Computed values

r2SCAN+rVV10 gives orthorhombic HgGeS [Pmn2_1] a net magnetic moment of 0.00 μB/atom.

r2SCAN+rVV10 gives tetragonal TiOS [I4/m] a net magnetic moment of 0.00 μB/atom.

r2SCAN gives monoclinic MgAl2Ta2O9 [Cc] a net magnetic moment of 0.00 μB/atom.

r2SCAN gives cubic Al2Mo3O12 [Ia-3d] a net magnetic moment of 0.00 μB/atom.